First-principles data

AuAg3 (R-3m), (11-20) surface, 7.4 Å film by GGA-PBE -> average nearest-neighbor distance ⟨dNN⟩ 2.844 angstrom, slab thickness d between the centres of the outermost atoms 5.738 angstrom, shortest interatomic distance d_min 2.801 angstrom
ordered In₀.₂Ga₀.₄Al₀.₄P(100) surface (Imm2, orthorhombic), t_film = 7.8 Å by DFT-LDA -> average nearest-neighbor distance ⟨dNN⟩ 2.342 angstrom, slab thickness d between the centres of the outermost atoms 6.699 angstrom, shortest interatomic distance d_min 2.302 angstrom
θ-Al₂O₃(100) surface, t_film = 5.8 Å by GGA-PBE -> average nearest-neighbor distance ⟨dNN⟩ 1.802 angstrom, slab thickness d between the centres of the outermost atoms 3.936 angstrom, shortest interatomic distance d_min 1.783 angstrom
LiOsO₃(11-20) surface (R-3c, rhombohedral), t_film = 7.6 Å by GGA-PBEsol -> average nearest-neighbor distance ⟨dNN⟩ 1.861 angstrom, slab thickness d between the centres of the outermost atoms 7.574 angstrom, shortest interatomic distance d_min 1.751 angstrom
MoP, (11-20)-oriented film, ~10 Å thick, outermost P replaced by Sb by GGA-PBE -> average nearest-neighbor distance ⟨dNN⟩ 2.491 angstrom, vertical height h between the lowest and highest atoms 9.690 angstrom, substituent–host NN distance in the slab 2.856 angstrom
ZnSiCS(11-20) surface (R3m, rhombohedral), t_film = 8.2 Å by GGA-PBEsol -> average nearest-neighbor distance ⟨dNN⟩ 1.971 angstrom, slab thickness d between the centres of the outermost atoms 7.693 angstrom, shortest interatomic distance d_min 1.760 angstrom
PtPb₄(001) surface (Ccce, orthorhombic), t_film = 10.0 Å by GGA-PBEsol -> average nearest-neighbor distance ⟨dNN⟩ 2.775 angstrom, slab thickness d between the centres of the outermost atoms 8.965 angstrom, shortest interatomic distance d_min 2.715 angstrom
AuCuIn8 (C222), (010) surface, 6.0 Å film by GGA-PBE -> average nearest-neighbor distance ⟨dNN⟩ 2.810 angstrom, slab thickness d between the centres of the outermost atoms 3.065 angstrom, shortest interatomic distance d_min 2.800 angstrom
ordered MoTe₁.₅S₀.₅ (Cm, monoclinic), 2D sheet, 2 monolayers by r²SCAN+rVV10 -> average nearest-neighbor distance ⟨dNN⟩ 2.562 angstrom, vertical height h between the lowest and highest atoms 10.79 angstrom, mean spacing of neighbouring layers 7.053 angstrom
Cs₄PBr(11-20) surface (R-3m, rhombohedral), t_film = 9.4 Å by GGA-PBE -> average nearest-neighbor distance ⟨dNN⟩ 3.466 angstrom, slab thickness d between the centres of the outermost atoms 7.566 angstrom, shortest interatomic distance d_min 3.231 angstrom
ordered Mg₀.₂Zn₀.₈S₀.₂Se₀.₈(11-20) surface (R3m, rhombohedral), t_film = 6.0 Å by GGA-PBEsol -> average nearest-neighbor distance ⟨dNN⟩ 2.371 angstrom, slab thickness d between the centres of the outermost atoms 4.518 angstrom, shortest interatomic distance d_min 2.250 angstrom
Na₂BrF(110) surface (P4/mmm, tetragonal), t_film = 8.4 Å by GGA-PBE -> average nearest-neighbor distance ⟨dNN⟩ 2.528 angstrom, slab thickness d between the centres of the outermost atoms 6.261 angstrom, shortest interatomic distance d_min 2.244 angstrom